Cr$_{2}$SbO$_{6}$ [P4$_{2}$/mnm] | r²SCAN+U | magnetic moment 0.6 μB/atom
bilayer ruthenate Ca$_{3}$Ru$_{2}$O$_{7}$ | r²SCAN (remark: the magnetic order is undecided) | magnetic moment 0.3 μB/atom
ZnSn$_{3}$Sb$_{2}$ (zinc tin antimonide) [I-4m2] | r²SCAN+rVV10 | magnetic moment 0.0 μB/atom
ZrTa2O7 [Cm] | r²SCAN+rVV10 | magnetic moment 0.0 μB/atom